DFT results

| Compound | Space group | System | Functional | Remark | Result |
|---|---|---|---|---|---|
| Na₂GaAlSn₄ | P2₁ | temperature: 300 | r2SCAN meta-GGA | - | max. principal κ_L (300 K, BTE, r2SCAN) 1.35 W/mK; mean κ_lat at room temperature with no phonon–isotope scattering (r2SCAN phonon BTE) 1.19 W/mK; 4-phonon to total scattering rate ratio for heat-carrying modes (phonon BTE, r2SCAN, 300 K) 10.6 %; thermal-conductivity-weighted median phonon mean free path at room temperature from r2SCAN BTE calculations 47.4 nm; κ_L along a at room temperature (BTE, r2SCAN) 1.03 W/mK; lattice contribution to the thermal conductivity along b at room temperature (Boltzmann transport, r2SCAN meta-GGA) 1.35 W/mK |
| Si31C33 | P-43m | temperature: 300 | r2SCAN meta-GGA | - | max. principal κ_L (300 K, BTE, r2SCAN) 267.16 W/mK; mean κ_lat at room temperature with no phonon–isotope scattering (r2SCAN phonon BTE) 288.67 W/mK; 4-phonon to total scattering rate ratio for heat-carrying modes (phonon BTE, r2SCAN, 300 K) 1.3 %; thermal-conductivity-weighted median phonon mean free path at room temperature from r2SCAN BTE calculations 579.2 nm; κ_L along a at room temperature (BTE, r2SCAN) 267.16 W/mK; lattice contribution to the thermal conductivity along b at room temperature (Boltzmann transport, r2SCAN meta-GGA) 267.16 W/mK |
| Zn2BeO3 | Imm2 | temperature: 300 | r2SCAN meta-GGA | - | max. principal κ_L (300 K, BTE, r2SCAN) 24.63 W/mK; mean κ_lat at room temperature with no phonon–isotope scattering (r2SCAN phonon BTE) 25.00 W/mK; 4-phonon to total scattering rate ratio for heat-carrying modes (phonon BTE, r2SCAN, 300 K) 6.2 %; thermal-conductivity-weighted median phonon mean free path at room temperature from r2SCAN BTE calculations 80.5 nm; κ_L along a at room temperature (BTE, r2SCAN) 23.37 W/mK; lattice contribution to the thermal conductivity along b at room temperature (Boltzmann transport, r2SCAN meta-GGA) 24.63 W/mK |
| LaMo₃O₆ | P-1 | temperature: 300 | r2SCAN meta-GGA | - | max. principal κ_L (300 K, BTE, r2SCAN) 12.91 W/mK; mean κ_lat at room temperature with no phonon–isotope scattering (r2SCAN phonon BTE) 11.24 W/mK; 4-phonon to total scattering rate ratio for heat-carrying modes (phonon BTE, r2SCAN, 300 K) 2.0 %; thermal-conductivity-weighted median phonon mean free path at room temperature from r2SCAN BTE calculations 51.7 nm; κ_L along a at room temperature (BTE, r2SCAN) 12.83 W/mK; lattice contribution to the thermal conductivity along b at room temperature (Boltzmann transport, r2SCAN meta-GGA) 12.81 W/mK |
| ReGaGe | I4mm | - | r2SCAN meta-GGA | - | max. principal κ_L (300 K, BTE, r2SCAN) 16.69 W/mK |
| BaLaAlGeO₆ | F-43m | temperature: 300 | r2SCAN meta-GGA | - | max. principal κ_L (300 K, BTE, r2SCAN) 3.53 W/mK; mean κ_lat at room temperature with no phonon–isotope scattering (r2SCAN phonon BTE) 3.54 W/mK; 4-phonon to total scattering rate ratio for heat-carrying modes (phonon BTE, r2SCAN, 300 K) 20.1 %; thermal-conductivity-weighted median phonon mean free path at room temperature from r2SCAN BTE calculations 4.8 nm; κ_L along a at room temperature (BTE, r2SCAN) 3.53 W/mK; lattice contribution to the thermal conductivity along b at room temperature (Boltzmann transport, r2SCAN meta-GGA) 3.53 W/mK |
| Li₂CuSb | F-43m | temperature: 300 | r²SCAN+rVV10 | - | max. principal κ_L (300 K, BTE, r2SCAN) 4.62 W/mK; mean κ_lat at room temperature with no phonon–isotope scattering (r2SCAN phonon BTE) 4.67 W/mK; 4-phonon to total scattering rate ratio for heat-carrying modes (phonon BTE, r2SCAN, 300 K) 23.5 %; thermal-conductivity-weighted median phonon mean free path at room temperature from r2SCAN BTE calculations 13.1 nm; κ_L along a at room temperature (BTE, r2SCAN) 4.62 W/mK; lattice contribution to the thermal conductivity along b at room temperature (Boltzmann transport, r2SCAN meta-GGA) 4.62 W/mK |
| Sn₃As₄ | P-43m | temperature: 300 | r²SCAN+rVV10 | - | max. principal κ_L (300 K, BTE, r2SCAN) 9.52 W/mK; mean κ_lat at room temperature with no phonon–isotope scattering (r2SCAN phonon BTE) 9.89 W/mK; 4-phonon to total scattering rate ratio for heat-carrying modes (phonon BTE, r2SCAN, 300 K) 9.2 %; thermal-conductivity-weighted median phonon mean free path at room temperature from r2SCAN BTE calculations 63.3 nm; κ_L along a at room temperature (BTE, r2SCAN) 9.52 W/mK; lattice contribution to the thermal conductivity along b at room temperature (Boltzmann transport, r2SCAN meta-GGA) 9.52 W/mK |
| In₂S₃ | P3₁12 | temperature: 300 | r2SCAN meta-GGA | - | max. principal κ_L (300 K, BTE, r2SCAN) 0.89 W/mK; mean κ_lat at room temperature with no phonon–isotope scattering (r2SCAN phonon BTE) 0.86 W/mK; 4-phonon to total scattering rate ratio for heat-carrying modes (phonon BTE, r2SCAN, 300 K) 11.7 %; thermal-conductivity-weighted median phonon mean free path at room temperature from r2SCAN BTE calculations 13.8 nm; κ_L along a at room temperature (BTE, r2SCAN) 0.89 W/mK; lattice contribution to the thermal conductivity along b at room temperature (Boltzmann transport, r2SCAN meta-GGA) 0.89 W/mK |
| MgCdSb4 | C2 | - | r²SCAN+rVV10 | - | max. principal κ_L (300 K, BTE, r2SCAN) 1.97 W/mK |
| Ce2Ta3Nb3S12 | P-62m | temperature: 300 | r2SCAN meta-GGA | without scattering by spins | max. principal κ_L (300 K, BTE, r2SCAN) 13.77 W/mK; mean κ_lat at room temperature with no phonon–isotope scattering (r2SCAN phonon BTE) 10.48 W/mK; κ_L along a at room temperature (BTE, r2SCAN) 13.77 W/mK; lattice contribution to the thermal conductivity along b at room temperature (Boltzmann transport, r2SCAN meta-GGA) 13.77 W/mK; lattice thermal conductivity along the c axis at room temperature (BTE, r2SCAN) 3.51 W/mK |
| Sr3MgSi2O8 | C2/c | temperature: 300 | r2SCAN meta-GGA | - | max. principal κ_L (300 K, BTE, r2SCAN) 2.14 W/mK; mean κ_lat at room temperature with no phonon–isotope scattering (r2SCAN phonon BTE) 1.97 W/mK; 4-phonon to total scattering rate ratio for heat-carrying modes (phonon BTE, r2SCAN, 300 K) 14.3 %; thermal-conductivity-weighted median phonon mean free path at room temperature from r2SCAN BTE calculations 3.8 nm; κ_L along a at room temperature (BTE, r2SCAN) 2.08 W/mK; lattice contribution to the thermal conductivity along b at room temperature (Boltzmann transport, r2SCAN meta-GGA) 1.84 W/mK |